compound; space group; case; method; remark; result
zinc blende ZnO with Se on 8.33% of the anion sites; -; stress-free, Zn48O44Se4 cell; HSE06 on r²SCAN+rVV10 geometries; not checked against measurements; total energy relative to the wurtzite structure 25.9 meV per formula unit
amorphous InGaZnO_x (In/Ga/Zn molar ratio 2/3/1); -; "Ga atom (bonded to 5 O; to 4 O without the defect; 3.88 Å from the defect) at an O vacancy with one H 3.9 Å away (charge -1; as H on metal; the missing O was bonded to 1 In, 2 Ga and 1 Zn; the metals nearest to the vacant site are Zn at 1.5 Å, Ga at 1.8 Å, Ga at 2.1 Å, Zn at 2.6 Å and In at 3.6 Å)"; HSE06 on r²SCAN geometries; "such values missed their lab check; a learned potential made the glass; metals trap two of the electrons, and in HSE06 such forms are almost never as stable as charge +1"; gallium-71 quadrupolar coupling C_Q -12.5 MHz
B-O bond-breaking reaction of water with the borosilicate glass model B(OH)2-OSi(OH)3 in aqueous solution; -; 2 further explicit waters, in pure water, an alternative to the lowest path found, associative path; DLPNO-CCSD(T)/CBS//B3LYP-D4 plus ωB97M-V/SMD solvation; this method missed its lab check; Gibbs energy of activation at 25 °C taken as the largest increase from the reactants or any preceding minimum 85.6 kJ mol⁻¹
shorted metal-ferroelectric-metal structure of Pca2_1 Hf0.5Zr0.5O2(001) with Ti-terminated TiN(111) as top and bottom electrodes; -; 8 cation planes thick, ordered alloy, rock-salt TiN strained to fit the film, abrupt single-domain model, polarization counted from cubic fluorite, with 1/2 O removed and 1/2 F added for each outermost cation at its top interface, polarized away from the top interface; LDA on r²SCAN+rVV10 geometries; "the same calculation in HSE06 missed its lab check; the film became distorted at an interface"; "electron injection barrier at the electrode from which the polarization points away 0.75 eV; electron Schottky barrier height with polarization pointing toward the interface 0.32 eV; depth of the valence-band maximum below the electrode Fermi level (P away from the interface) 3.21 eV; hole barrier Φh at the interface with positive bound polarization charge 3.64 eV"
HfZrO4; Pc; Ga on Hf's site next to Y on Zr's site, an ordered alloy, in its lowest form at each charge; DFT (r2SCAN); "the pair may not be bound; not checked against measurements"; "relaxation volume in charge state -2 with the Fermi level at the valence band maximum 6.8 Å3; charge-state -2 relaxation volume, Fermi level pinned to the conduction band edge 2.6 Å3; rate of change of the formation energy with equibiaxial tensile strain in (001), charge -2, Fermi level at the top of the valence band -98 meV/%; strain coefficient of the formation energy for uniaxial stress along [100], tension positive, charge state q = -2, EF = VBM -3 meV/%"
MgAl2O4 spinel; Fd-3m; Sr on Al's site; r²SCAN with HSE06 band edges + a polaron self-interaction correction; this method missed its lab check on levels; "ZPL position for electron capture by a center of charge 0 5.31 eV; Franck-Condon shift dFC for capture of an electron by a center of charge 0 1.09 eV; ⟨ħω⟩ (e⁻ capture, initial q = 0) 73 meV; Huang–Rhys factor (lower bound) for electron capture in the 0 charge state 14.9; classical ΔEb for nonradiative electron capture at charge 0 4.10 eV; free-to-bound emission linewidth at 300 K (electron capture in charge state 0) 0.70 eV"
CH3CH2CHCH2/Ir(100) adsorption system; -; -; detailed balance with unit sticking on RPBE//rev-vdW-DF2; the same calculation in rev-vdW-DF2 missed its lab check on binding energies; "log10 k_des (s⁻¹) at 200 °C 11.6; log10 k_des (s⁻¹) at 300 °C 12.7; log10 k_des (s⁻¹) at 400 °C 13.4"
amorphous InGaZnO_x (In/Ga/Zn molar ratio 10/1/1); -; O atom (bonded to 3 In and 1 Zn at 1.91 to 2.50 Å), defect-free, quenched sample 7; HSE06 on r²SCAN geometries; "such values missed their lab check; a learned potential made the glass"; NQCC C_Q for ¹⁷O 2.09 MHz
clean Mo(110) surface; -; "band of the rock of CH3 bonded to Mo and Si (mixed with the rock of CH3 bonded to Si; the highest in wavenumber of 3 such; one mode per cell) at the reacting site after the step SiHMe3 → SiMe3* + H*, 1.1 nm² cell"; r²SCAN+rVV10; the product may have lower forms; weight of the assigned motion in the band 59 %
BiSbTe3; P2/m, #10; Ba on the Bi site, an ordered alloy, in the growth that favours it most, with chemical potentials relative to the elements of -4.34 eV for Ba and -0.67 eV for Bi; r²SCAN+rVV10 with HSE06 band edges + a hydrogenic model with r²SCAN's band mass; "an unsure finite-size correction; not checked against measurements"; defect formation energy ΔHD,q (q = 0, EF = EV) 1.16 eV
a free-standing (-111) film of 6 cation layers cut from monoclinic (P21/c) ZrO2; -; bare, doped with 1 Ca for Zr and 1 O vacancy per 44 Å² cell, dopants in the outermost cation layer; LDA on r²SCAN+rVV10 geometries; not checked against measurements; "doping energy per Ca atom, rock-salt CaO source and m-ZrO2 sink -0.595 eV per Ca; E_vac offset change vs. undoped film (dopant-side face − far face) -0.81 eV"
reconstructed adsorbate-free β-Si3N4(0001); -; recoil ejection of Si from the surface, kick 25° from the outward normal at a random open azimuth to the Si atom, which has 3 Si-N bonds to the surface and lies 0.66 Å below the highest atom, 1.50 nm² cell at 0 K, one trajectory after a recoil of 19.74 eV, the departing fragment being the kicked atoms with any ligands that hung on them, less any that have broken away; r²SCAN molecular dynamics; -; "normal-component kinetic energy of the leaving fragment at 5.54 fs 14.43 eV; normal-component kinetic energy of the leaving fragment at 10.6 fs 13.93 eV; normal-component kinetic energy of the leaving fragment at 15.83 fs 12.68 eV; normal-component kinetic energy of the leaving fragment at 21.36 fs 10.57 eV; normal-component kinetic energy of the leaving fragment at 27.48 fs 7.79 eV; normal-component kinetic energy of the leaving fragment at 34.59 fs 5.12 eV"
reaction CH3OH* → CH3* + OH* on Ru(0001) precovered with 1.3 hfac per nm²; -; 1.59 nm² cell, hfac: hexafluoroacetylacetonate; RPBE//rev-vdW-DF2; not checked against measurements; reaction energy for separately adsorbed reactants and products -0.50 eV
amorphous InZnO_x (In/Zn = 1/5); -; O atom (bonded to 1 In and 3 Zn at 2.00 to 2.26 Å), defect-free, quenched sample 6; DFT (r2SCAN); "such values missed their lab check; a learned potential made the glass"; "NQCC C_Q for ¹⁷O 4.11 MHz; EFG asymmetry parameter η 0.30"
ZrSi2; Cmcm, #63; O atoms randomly occupying interstitial sites, 5.9 per 100 lattice sites, atoms at rest, averaged over directions; PBEsol + Kubo-Greenwood; not checked against measurements; "ρ_res 105 uOhm cm; ρ_res/c (c = defect concentration) 18 μΩ cm per % of sites"
hydroxylated α-Al2O3(0001) termination with 15.3 μ-OH/nm²; -; "F atom (in a molecule with no bond to the surface; bonded to Cl; accepting 2 H bonds from O; one of 2 alike) of intact adsorbed ClF3, coverage 0.73 per nm²"; PBEsol ΔSCF on r²SCAN+rVV10 geometries; "not checked against measurements; less sure, as electrons probably drifted into a level that the hole pulls down"; ΔEB(F 1s) relative to gas-phase ClF3, F bonded to Cl at 1.71 Å -3.06 eV
gaseous SFCl; -; name: chlorofluorosulfur; binary-encounter-Bethe (BEB) theory on G0W0 levels//ωB97X-D3(BJ); not checked against measurements; electron energy at which the ionization cross section peaks 78 eV
amorphous-phase GeSe; -; reaction Ge-Ge + HCl → Ge-Cl + H-Ge of one molecule with one Ge-Ge bond, at one 2.5 Å bond picked as typical, with the attacked Ge bonded to 3 Se and 1 Ge, and the leaving Ge to 4 Ge at angles of 82°, 107° and 112° to the bond; r²SCAN+rVV10; "not checked against measurements; a learned potential made the glass"; energy of the unreacted molecule adjacent to the bond vs. the isolated molecule and guest-free glass 0.54 eV
tin substituting for indium together with added hydrogen near the amorphous HfO2/amorphous In3GaZn2O8 interface; -; 1.5 Å into the amorphous In3GaZn2O8 from interface 1; HISS; "one site in one model; its depth differs with its charge; not checked against measurements"; "binding energy with respect to atomic H (positive = exothermic binding), q = +1 → +1 2.50 eV; Eb(H) at EF = EC of a-In3GaZn2O8 (vs. free H atom, Eb > 0 means bound) 2.90 eV"
the aqueous equilibrium [Pt(C2O4)(H2O)2] ⇌ [Pt(C2O4)(OH)(H2O)]⁻ + H⁺; -; ligand, in any protonation state: oxalate; LC-ωPBE-D3(BJ)/SMD//B3LYP-D4 with no outer waters and a literature proton hydration energy; "the same calculation in ωB97M-V/SMD missed its lab check; the method's mean absolute error on like measurements is 4.1 log units"; pKa (25 °C) 5.2
amorphous GaZnO_x (Ga/Zn = 1/5); -; O atom (bonded to 2 Ga and 2 Zn at 1.86 to 2.17 Å), defect-free, quenched sample 6; DFT (r2SCAN); "such values missed their lab check; a learned potential made the glass"; "NQCC C_Q for ¹⁷O 3.74 MHz; EFG asymmetry parameter η 0.75"
reaction of the SiGe model cluster GeH(SiH3)2-SiH3 with OH⁻ and N(CH3)4⁺ in water that breaks the Ge–Si bond; -; 3 further explicit waters, etchant at 1 mol/L, its parts already together, direct path with no adduct; B3LYP-D4/C-PCM; "this method missed its lab check; ωB97M-V's barriers for Ge and SiGe are far above those from measured etch rates"; Gibbs free energy increase at 25 °C between the two points that define the ωB97M-V barrier 122.5 kJ mol⁻¹
amorphous InGaO_x (In/Ga = 1/2); -; O atom (bonded to 2 In and 2 Ga at 1.85 to 2.40 Å), defect-free, quenched sample 8; DFT (r2SCAN); "such values missed their lab check; a learned potential made the glass; the sign means little, as η is near 1"; "NQCC C_Q for ¹⁷O -4.18 MHz; EFG asymmetry parameter η 0.99"
(Ba, Ta):HfO2, antipolar orthorhombic Pbca, Ba/(all cations) = 3.12%, Ta/(all cations) = 6.25%; -; stress-free, one quasi-random Hf29Ta2BaO64 cell; r²SCAN+rVV10; -; "effective coordination number of tantalum 6.7; average length of bonds to Ta 2.049 Å; effective coordination number of hafnium 6.8; average length of bonds to Hf 2.135 Å; effective coordination number of barium 7.0; average length of bonds to Ba 2.489 Å"
transition state of the gas-phase protolysis Mo((CH3)3CN)2Cl2 + N2H4 → Mo((CH3)3CN)2(NH2NH)Cl + HCl; -; singlet path, step 2 of 2; ωB97X-D3(BJ); -; "Mo–Cl distance (bond broken in the reaction) 4.15 Å; Mo–Cl Mayer BO (bond cleaved in the reaction) 0.00; H–N distance (bond broken in the reaction) 2.39 Å; H–N Mayer BO (bond cleaved in the reaction) 0.00; distance between the Mo and N atoms that become bonded in the reaction 2.02 Å; MBO(Mo–N) for the bond formed during the reaction 1.29"
solid Er(C5H4SiMe3)3 (C5H4SiMe3 has SMILES C[Si](C)(C)c1cc[cH-]c1); -; molecular crystal, space group Pbca, 8 formula units per primitive cell, an ordered model of a disordered crystal; rev-vdW-DF2; "this method missed its lab check on differences between like compounds; this functional's sublimation energies depend on the pseudopotentials"; "sublimation energy excluding zero-point and thermal contributions 156.7 kJ mol⁻¹; latent heat of sublimation at 298 K, estimated by subtracting 2RT from the static energy 151.7 kJ mol⁻¹; E_coh (relative to isolated molecules at the in-crystal geometry) 165.2 kJ mol⁻¹; monomer relaxation energy E(optimized) − E(crystal geometry) -8.5 kJ mol⁻¹"
amorphous InZnO_x (In/Zn = 1/2); -; "O atom (bonded to 1 In and 3 Zn; 3.67 Å from the defect) at interstitial H (charge +1; as a hydroxyl; nearest metals Zn at 2.4 Å, Zn at 2.5 Å, Zn at 2.5 Å, In at 2.6 Å and Zn at 2.6 Å)"; DFT (r2SCAN); "not checked against measurements; a learned potential made the glass; without the cell's charged background, about 0.2 eV higher per unit of positive charge; with the core hole its sign may differ"; "initial-state O 1s core-level shift (CLS) from the mean O binding energy in the defect-free film -0.10 eV; O 1s binding energy shift without final-state effects, relative to the same atom in the absence of the defect 0.12 eV"
amorphous InZnO_x (In/Zn = 2/1); -; 48 In atoms, defect-free, quenched sample 4; DFT (r2SCAN); "not checked against measurements; a learned potential made the glass"; "σ of the initial-state In 1s CLS over atoms 0.22 eV; most negative In 1s core-level binding-energy shift from the average (initial-state approximation) -0.70 eV; maximum initial-state In 1s CLS (site BE minus the atoms' mean BE) 0.42 eV"
GaAs; -; interstitial P, charge -1, no free-carrier scattering; PBEsol (partly with r²SCAN force constants) + T-matrix and Boltzmann transport; "the same calculation in r2SCAN missed its lab check on dopants that give free carriers; the defect's scattering is probably a little low; from a small supercell, whose images affect the defect strongly"; "number density of defects degrading the 300 K lattice thermal conductivity by 10% 4.1e+18 cm^-3; number density of defects degrading the 300 K lattice thermal conductivity by 50% 7.2e+19 cm^-3"
gaseous CF3CH=CHF; -; name: (E)-1,3,3,3-tetrafluoropropene; G0W0@ωB97X-D3(BJ)//ωB97X-D3(BJ); not checked against measurements; "binding energy of occupied level 11 counted down from the HOMO, degenerate levels counted once 20.4 eV; binding energy of occupied level 12 counted down from the HOMO, degenerate levels counted once 21.7 eV; binding energy of occupied level 13 counted down from the HOMO, degenerate levels counted once 23.8 eV; binding energy of occupied level 14 counted down from the HOMO, degenerate levels counted once 26.6 eV; binding energy of occupied level 15 counted down from the HOMO, degenerate levels counted once 38.3 eV; binding energy of occupied level 16 counted down from the HOMO, degenerate levels counted once 39.1 eV"
Li/Al co-doped rocksalt ZnO with 8.33% Li and 8.33% Al on the cation sites; -; stress-free, one quasi-random Zn40Li4Al4O48 cell; DFT (PBEsol); the same calculation in HSE06 missed its lab check; calculated Eg (counting any defect levels) 1.26 eV
SiH3CH3(ads) → CH3(ads) + SiH3(ads) on Si-terminated WSi2(112) (tetragonal phase) precovered with 4.0×10¹⁴ N(CH3)2 per cm²; -; 1.24 nm² cell; RPBE//rev-vdW-DF2; not checked against measurements; reaction energy for separately adsorbed reactants and products 0.32 eV